{"formula": "ordered Zr0.5Ti0.5Zn2", "sg": "F-43m", "case": "neutral vacancy on the Zr sublattice, 24-atom supercell", "xc": "DFT (r2SCAN)", "remark": "doubtful", "cell spin magnetic moment [Bohr magnetons]": 8.341}
{"formula": "Cs3MnI5", "sg": "I4/mcm", "case": "neutral interstitial I, 36-atom supercell", "xc": "DFT (r2SCAN)", "cell spin magnetic moment [Bohr magnetons]": 19, "maximum spin magnetic moment on a single atom [Bohr magnetons]": 4.513}
{"formula": "gamma′-trinickel aluminide", "sg": "Pm-3m", "case": "Al-site Au, 1/8 substitution", "xc": "hybrid DFT (HSE06)", "remark": "doubtful", "cell spin magnetic moment [Bohr magnetons]": 11.51}
{"formula": "KC2N2I", "sg": "C2/m", "case": "neutral vacancy on the K sublattice, 24-atom supercell", "xc": "DFT (r2SCAN)", "cell spin magnetic moment [Bohr magnetons]": 1, "maximum spin magnetic moment on a single atom [Bohr magnetons]": 0.123}
{"formula": "SrMoGeO5", "sg": "C2/c", "case": "neutral H interstitial, 32-atom cell", "xc": "DFT (r2SCAN)", "cell spin magnetic moment [Bohr magnetons]": 9, "maximum spin magnetic moment on a single atom [Bohr magnetons]": 1.557}
{"formula": "orthorhombic calcium zirconium trioxide", "sg": "Pnma", "case": "O-site C (3-fold site), 1/24 substitution", "xc": "DFT (PBEsol)", "cell spin magnetic moment [Bohr magnetons]": 2}
{"formula": "Be2La2O5", "sg": "C2/c", "case": "neutral H at an interstitial site, 36-atom supercell", "xc": "DFT (PBEsol)", "cell spin magnetic moment [Bohr magnetons]": 0.990, "maximum spin magnetic moment on a single atom [Bohr magnetons]": 0.123}
{"formula": "monoclinic indium orthovanadate", "sg": "C2/m", "case": "O-site Ge (site 4 of 5), 1/16 substitution", "xc": "DFT-LDA", "cell spin magnetic moment [Bohr magnetons]": 2}
{"formula": "ZnBi2F12", "case": "neutral vacancy on the Bi sublattice in a sheet, 30-atom supercell", "xc": "DFT (PBEsol)", "cell spin magnetic moment [Bohr magnetons]": 1, "maximum spin magnetic moment on a single atom [Bohr magnetons]": 0.552}
{"formula": "AgCrO3F", "sg": "C2/m", "case": "O-site N (1-fold site), 8.33% N substitution", "xc": "r2SCAN+D3(BJ)", "cell spin magnetic moment [Bohr magnetons]": 1, "maximum spin magnetic moment on a single atom [Bohr magnetons]": 0.358}
{"formula": "InGaSTe", "sg": "P-6m2", "case": "As substituting for Te, 1 in 8", "xc": "TM", "remark": "doubtful", "cell spin magnetic moment [Bohr magnetons]": 0.171, "maximum spin magnetic moment on a single atom [Bohr magnetons]": 0.030}
{"formula": "Cu2Ti3O8", "sg": "C2/m", "case": "neutral vacancy on the Ti sublattice (site 2 of 2), 26-atom supercell", "xc": "WC", "remark": "not the ground state; doubtful: the moment doesn't fit the electron count, so bands are partly filled on this k-mesh", "cell spin magnetic moment [Bohr magnetons]": 2.204, "maximum spin magnetic moment on a single atom [Bohr magnetons]": 0.421}